Compound, Symmetry, System, Theory, Result
CoFe3PtNi3, Cm, -, HSE06, magnetization M 1.75 μ_B/atom
PtNi5Sn2, "I4/mmm, no. 139", "Ge-on-Sn substitution, 1 in 8", PBEsol, mean density of states in a window of roughly ±0.4 eV centred on EF 0.732 states/eV per atom
HfTa5W6(001) slab, "Immm, no. 71", 13.7 Å film, r2SCAN, mean distance to the closest neighbouring atom 2.761 Å; distance between the top and bottom atomic planes of the slab 11.38 Å; min. internuclear distance 2.734 Å
Ga3BNAs3(010) slab, "Cm, no. 8", 9.1 Å film, PET-OMat-S (machine-learned potential), surface energy σ 0.17 J/m^2